Simulation summary

SrPt2Ge in P63/mmc, (10-10) surface, 7.5 Å film
functional: r2SCAN
surface energy: 1.31 J/m²

Ni2AuSn4 in R-3m, (11-20) surface, 10.5 Å film
functional: LDA
remark: doubtful: it includes the strain energy of another functional's geometry
surface energy: 1.06 J/m²

orthorhombic BaCdS₂ (0 0 1) in Pnma, film thickness 6.9 Å
functional: LDA
surface energy: 0.65 J/m²

rhombohedral Sn₂AsTe (11-20) in R-3m, film thickness 6.3 Å
functional: r2SCAN
surface energy: 0.44 J/m²

monoclinic ordered YSc₁.₅Ga₀.₅N₃ (1 0 0) in C2/m, film thickness 20.6 Å
functional: vdW-DF-cx
remark: doubtful: it includes the strain energy of another functional's geometry
surface energy: 1.22 J/m²

rhombohedral BaHfS₃ (10-10) in R-3c, film thickness 8.1 Å
functional: vdW-DF-C09
remark: doubtful: it includes the strain energy of another functional's geometry
surface energy: 0.83 J/m²

MgLa2Al in P4/mmm, (110) surface, 5.3 Å film
functional: LDA
remark: doubtful: it includes the strain energy of another functional's geometry
surface energy: 0.94 J/m²

TiNiAl6 in C2/m, (010) surface, 9.8 Å film
functional: PBEsol
surface energy: 1.45 J/m²